Calculated properties

[LAK on r2SCAN geometries] a-GaZnO (Ga:Zn = 2:1), Ga atom (bonded to 4 O at 1.80 to 1.88 Å), no defects, quench #3 (remark: such values missed their lab check; a learned potential made the glass): C_Q(⁷¹Ga) = -17.3 MHz